Calculated properties

Compound  Symmetry  Case  Functional  Remark  Result
silicon–barium neutral-atom pair in isolation  -  lowest-lying state found, measured from the free-atom dissociation limit  scalar-relativistic Hartree-Fock  not checked against measurements  interaction energy ΔE_int at 2 Å 4.130 eV; interaction energy ΔE_int at 2.2 Å 2.138 eV; interaction energy ΔE_int at 2.4 Å 0.504 eV
a-In–Ga–Zn–O with cation ratio In:Ga:Zn = 1:3:6  -  Zn atom (bonded to 4 O; 2.58 Å from the defect) at an O vacancy (charge +2; the missing O was bonded to 1 In and 2 Zn; nearest metals In at 2.3 Å, Zn at 2.6 Å, Zn at 2.9 Å, Zn at 2.9 Å and Zn at 3.1 Å)  r2SCAN  not checked against measurements; a learned potential made the glass; without the cell's charged background, about 0.2 eV higher per unit of positive charge; with the core hole its sign may differ  ΔE_B(Zn 1s, initial state) with respect to the pristine-film Zn average 0.46 eV; initial-state zinc 1s core-electron binding energy minus that of the same atom without the defect 0.60 eV
aqueous-phase [Ti(C6H4O2)2(H2O)2]  -  distorted octahedral, singlet, ligand bound by 4 phenolic O; ligand, in any protonation state: catecholate  B3LYP-D4/C-PCM with no outer waters  -  maximum harmonic vibrational wavenumber 3814 1/cm
Ir(CH2CHCH2)* → Ir* + CH2CHCH2* on the Si-terminated IrSi(011) surface (b < a < c)  -  -  harmonic transition-state theory on r2SCAN+rVV10//rev-vdW-DF2  the same calculation in rev-vdW-DF2 missed its lab check on barriers; the surface itself rearranges; the barrier may be far too high, as the path may not begin at the reactant's lowest pose  200 °C forward rate constant, log10(k/s⁻¹) -5.9; 300 °C forward rate constant, log10(k/s⁻¹) -2.6; 400 °C forward rate constant, log10(k/s⁻¹) -0.3; lg(k_rev/s⁻¹) at 300 °C, site-normalised, unit coverages 4.7
bare amorphous InGaZnO4  -  C atom (bonded to O and Mo; one of 6 alike) of intact adsorbed Mo(CO)6, coverage 0.86 per nm²  PBEsol ΔSCF on r2SCAN+rVV10 geometries  not checked against measurements; one small patch, and a learned potential made the glass  core-level C 1s binding-energy shift (relative to C bonded to O and Mo in gaseous hexacarbonylmolybdenum) -0.30 eV
β-Si3N4  P63/m  C on Si's site next to C on Si's site, charge -1, spin 1/2, about C1 symmetry, nucleus: Si with 4 N at 1.72 to 1.76 Å, 2.77 Å from the atom with the most spin  DD-PBE0 on HSE06 geometries  this charge is never the stable one  spin density integrated over the atom's Voronoi cell 0.018 electrons
O vacancy near the amorphous HfO2/amorphous In2O3 interface  -  0.5 Å into the amorphous In2O3 from interface 2, total charge 0, reaction: the O vacancy + H2 → 2 H on its cations  r2SCAN  one path at one site in one model; only H's modes are counted, with one too many at the saddle; not checked against measurements  ΔZPE of the forward barrier for H -0.033 eV; ZPE correction to the forward barrier (D) -0.023 eV; ZPE(transition state) − ZPE(final state) for hydrogen -0.044 eV; ZPVE correction to the reverse reaction barrier with D -0.031 eV; ZPE(final state) − ZPE(initial state), H isotope 0.011 eV; ΔZPE of reaction for D 0.008 eV
gaseous W(CO)3(N2)⁺  -  doublet, cation of: tricarbonyl(dinitrogen)tungsten  r2SCAN-D4//ωB97X-D3(BJ)  -  change in electronic energy from doublet to quartet 0.49 eV